Computed values

Formula	Case	Theory	Remark	Stable charge state at the VBM of Al0.25Ga0.75N [e]	Thermodynamically stable charge state at EF = E_CBM in Al0.25Ga0.75N [e]
vacant N site near the interface of Si3N4 on both polar faces of Al0.25Ga0.75N	1.2 Å into the amorphous Si3N4 from interface 1, the metal face, (0001), of Al0.25Ga0.75N against Si3N4, at a site bonded to 1 Ga + 2 Si	TASK	one site in one model; shallow levels aren't counted	3	-1